PBEsol ΔSCF on r2SCAN+rVV10 geometries run on TiSi₂(001) (Strukturbericht C54, clean surface), surface Si atom (bonded to 2 Si and 4 Ti, and to S of the adsorbate; 0.1 Å above the adsorbate-free surface's top heavy atom) beside reacted H2S (split into SH (on Si and Ti) and H (on Si and Ti)), adsorbed at a surface density of 0.64 × 10¹⁴ per cm² (remark: its lab check passed, but had no case like this; the thin slab distorts; the surface is metastable, as it has a lower form; other products may be lower) finished: Fermi-referenced Si 2p3/2 XPS binding energy calibrated to a single measured peak = 99.80 eV, binding energy offset of the silicon 2p3/2 photoemission peak from the substrate's own peak = 0.64 eV
ωB97M-V//ωB97X-D3(BJ) run on the gas-phase dissociation RhCl(PF3) → RhCl + PF3 (remark: not checked against measurements; a ground state's spin is unsure) finished: bond strength (BDE, 0 K) = 1.64 eV
DFT-r2SCAN run on gamma-TiCu [P4/nmm] (remark: not checked against measurements) finished: squared Drude plasma frequency (ħω_p)² along a = 21.3 eV², ħ²ω_p² (Drude, E ∥ c) = 13.3 eV²
DFT-r2SCAN run on low-density amorphous structure of InGaZnO₄ at 4.75 grams per cubic centimetre, Zn atom (neighbours O at 1.81, 1.91 and 1.94 Å; nearest metal Zn at 2.97 Å; 2.58 Å from the defect) at interstitial H (charge +1; as a hydroxyl; nearest metals Ga at 2.5 Å, Ga at 2.5 Å, Zn at 2.6 Å, In at 2.9 Å and In at 3.2 Å) (remark: not checked against measurements; a learned potential made the glass; the structure isn't a minimum in HSE06; without the cell's charged background, about 0.2 eV higher per unit of positive charge; with the core hole its sign may differ) finished: initial-state contribution to the Zn 1s binding energy shift from the average over Zn atoms in the defect-free film = 0.68 eV, initial-state chemical shift of the Zn 1s XPS binding energy from the same atom's defect-free value = 0.87 eV
r2SCAN+rVV10 run on one Ti atom on free-standing pristine monolayer 1H-MoS2, at 6% biaxial tension, at its deepest site finished: distance from the sheet's mid-plane = 0.00 Å, Bader charge of Ti = 1.52 e, Hirshfeld-partitioned spin magnetization on Ti = 0.10 Bohr magnetons, net spin magnetization = 0 Bohr magnetons, shortest Ti–S interatomic distance = 2.39 Å, shortest Ti–Mo interatomic distance = 2.55 Å
r2SCAN with semicore states run on amorphous indium gallium zinc oxide with an atomic ratio of In:Ga:Zn = 10:1:1, In atom (bonded to 5 O at 2.08 to 2.20 Å), pristine, quenched model 2 (remark: such values missed their lab check, which had only other elements; a learned potential made the glass) finished: ¹¹⁵In quadrupolar coupling constant C_Q = 190 MHz
DFT (LDA) run on wz-Al₀.₇₅Sc₀.₂₅N with a cation-site Ga concentration of 33.3%, cell and ions relaxed to zero stress, one Al₂₀Ga₁₆Sc₁₂N₄₈ SQS cell, single ferroelectric domain (remark: not checked against measurements) finished: stress-form piezoelectric constant (e33) = 1.97 C/m2, stress-form piezoelectric constant (e31) = -0.67 C/m2, stress-form piezoelectric constant (e15) = -0.31 C/m2, effective piezoelectric stress coefficient e31,f of a clamped film = -1.67 C/m2
transition-state theory on ωB97M(2)//PBE0-D3(BJ) run on gas-phase reaction MoF6 + NH3 → MoF5(NH2) + HF (remark: not checked against measurements; the barrier from the reactants' complex may be much higher) finished: log10(k′/s⁻¹), with k′ the pseudo-first-order rate constant at 100 Pa co-reactant and 200 °C = -6.0, log10(k′/s⁻¹), with k′ the pseudo-first-order rate constant at 100 Pa co-reactant and 300 °C = -4.5, log10(k′/s⁻¹), with k′ the pseudo-first-order rate constant at 100 Pa co-reactant and 400 °C = -3.3
DFT-r2SCAN run on H_i in a-In-Ga-Zn-O (In:Ga:Zn = 5:1:6), simulation cell of 162 atoms, sample ID 6 (remark: a learned potential made the glass; not checked against measurements; the RPA puts such levels lower in energy; the trap may ionise in a larger cell) finished: energy of the conduction band minimum relative to the (+1/-1) transition level, between each charge state's most favourable site = -0.89 eV
B3LYP-D4/C-PCM with 12 explicit outer waters run on aqueous [Al(NCS)(H2O)5]²⁺, octahedral, singlet, ligand bound by 1 N; ligand, in any protonation state: thiocyanate finished: dav(Al–N_ligand) = 1.915 Å, mean Al–O(aqua) distance = 1.922 Å, number of solute–outer water hydrogen bonds with the solute as donor = 10, number of hydrogen bonds accepted from outer-sphere water molecules = 3
B2GP-PLYP-D3(BJ)//ωB97X-D3(BJ) run on gas-phase ion-pair formation e⁻ + AlMe(hfac) → Al(hfac)⁻ + CH3⁺ + e⁻, hfac: hexafluoroacetylacetonato (remark: not checked against measurements) finished: 0 K thermochemical limit for the reaction = 10.54 eV
rev-vdW-DF2 run on Ir(PF3)2 adsorbed on Al/Ir-terminated IrAl(110) finished: net QTAIM charge on the adsorbate = -0.96 e, ΔΦ upon adsorption (1 adsorbate per 1.02 nm²) = 0.36 eV, highest unscaled harmonic adsorbate frequency ω_max = 857 cm⁻¹
DFT-r2SCAN run on amorphous indium gallium zinc oxide with an atomic ratio of In:Ga:Zn = 4:2:3, O atom (bonded to 1 In, 1 Ga and 1 Zn; 2.75 Å from the defect) at an O vacancy holding one H (charge -1; as H on metal; the missing O was bonded to 3 In and 1 Zn; nearest metals In at 1.9 Å, In at 2.2 Å, In at 2.2 Å, In at 2.4 Å and Zn at 2.9 Å) (remark: not checked against measurements; a learned potential made the glass; it may ionize in a larger cell; metals trap two of the electrons, and in HSE06 such forms are almost never as stable as charge +1; without the cell's charged background, about 0.2 eV higher per unit of positive charge; with the core hole its sign may differ) finished: initial-state contribution to the O 1s binding energy shift from the average over O atoms in the defect-free film = 0.09 eV, initial-state chemical shift of the O 1s XPS binding energy from the same atom's defect-free value = 0.44 eV
rev-vdW-DF2 run on C₂H₂ adsorbed on the Rh(111) surface precovered with 11.9 × 10^14 O atoms/cm², slab area 1.01 × 10⁻¹⁴ cm² per cell (remark: the layer rearranges into a higher form than its reference, and a lower one may exist) finished: shortest C–Rh bond length between adsorbate and surface = 2.02 Å, d_C–H of the adsorbed species = 1.09 Å, C-C bond length of the adsorbed species = 1.38 Å
DFT-PBEsol run on CoSi₂ [Fm3̄m], fluorite structure, (001)[110] shear, other stress components relaxed finished: τ_true at shear strain γ = 1.4% = 1.34 GPa, τ_true at shear strain γ = 3.5% = 3.33 GPa, τ_true at shear strain γ = 7% = 6.39 GPa, τ_true at shear strain γ = 10.5% = 8.82 GPa
ωB97X-D3(BJ) run on gaseous SeF⁺, triplet, cation of: selenium monofluoride finished: distance between the selenium and fluorine atoms = 1.657 Å
HSE06 on r2SCAN geometries run on amorphous indium gallium zinc oxide with an atomic ratio of In:Ga:Zn = 1:3:6, O atom (neighbours Ga at 1.82 Å (which has 4 O), Ga at 1.87 Å (4 O), Zn at 2.01 Å (4 O); 2.41 Å from the defect) at interstitial H (charge -1; as H on metal; nearest metals Ga at 1.7 Å, Zn at 1.8 Å, Ga at 2.2 Å, Ga at 2.6 Å and In at 3.5 Å) (remark: such values missed their lab check; a learned potential made the glass; usually not the lowest form at this charge) finished: ¹⁷O quadrupolar coupling constant C_Q = 5.39 MHz, EFG asymmetry parameter η = 0.18
r2SCAN+rVV10 run on wz-AlN with a cation-site Sc concentration of 41.7%, (0001) film, biaxial strain ε = +1%, one quasi-random cation arrangement in an Al₂₈Sc₂₀N₄₈ cell finished: volumetric mass density = 3.407 g/cm^3, ω_eff,⊥ of the polar phonons (⊥ c) = 596 cm⁻¹, effective frequency of polar phonons polarized along c = 439 cm⁻¹
transition-state theory on rev-vdW-DF2 on r2SCAN+rVV10 geometries run on vitreous Si₃N₄, one He atom (remark: not checked against measurements; a learned potential made the glass; uncertain by an order of magnitude or more; a real film may be far more permeable) finished: base-10 logarithm of the dilute-gas permeability P in mol/(m s Pa) at 25 °C, median across 5 cells = -52.5, base-10 logarithm of the dilute-gas permeability P in mol/(m s Pa) at 200 °C, median across 5 cells = -38.1, base-10 logarithm of the dilute-gas permeability P in mol/(m s Pa) at 400 °C, median across 5 cells = -30.8, base-10 logarithm of the dilute-gas permeability P in mol/(m s Pa) at 900 °C, median across 5 cells = -23.5
r2SCAN+rVV10 run on α-quartz SiO2(0001) with 9.7 geminal silanols per nm², etch step (*O)SiF3 + CF2(g) → SiF3-CF2-*O (CF2 inserting into the Si-O back bond; once the site has reacted with 1 HF), 1.44 nm² cell finished: Bader charge of the reacting O atom at the transition state = -1.48 e, Bader charge of the reacting Si atom at the transition state = 3.37 e, Bader charge of the reacting C atom at the transition state = 1.18 e
rev-vdW-DF2 run on gaseous ZnC7H13NO2, the monomer of Zn4(C6H10NO2)4(Me)4 (C6H10NO2 has SMILES O=C([O-])N1CCCCC1), from the crystal with space group P42/n, 2 formula units per primitive cell finished: dipole moment magnitude = 2.61 D
PBE0-D3(BJ)//ωB97X-D3(BJ) run on gas-phase dissociative electron attachment e⁻ + AcOnBu → CH3CH2CH2CH2OCO + CH3⁻, parent molecule: butyl acetate (remark: not checked against measurements) finished: 0 K thermochemical limit for the reaction = 4.00 eV
r2SCAN+rVV10 run on vacuum-separated HfO₂ (100) slab containing 6 cation layers and constructed from the monoclinic structure (space group P21/c), peroxide-type oxygen adsorption on both sides, 2 O per side per 27 Å² cell (remark: not checked against measurements) finished: surface stress fxx (x along the 5.18 Å cell edge, tensile > 0) = 0.78 N/m, surface stress perpendicular to the 5.18 Å cell edge (tensile positive) = 1.71 N/m, magnitude of the surface stress fxy (x along the 5.18 Å cell edge) = 1.74 N/m
PBE0-D3(BJ)//ωB97X-D3(BJ) run on gas-phase DI process e⁻ + PH(NH₂) → 2e⁻ + PH⁺ + NH₂ (remark: not checked against measurements; a structure keeps a stray imaginary mode) finished: 0 K thermochemical limit for the reaction = 13.54 eV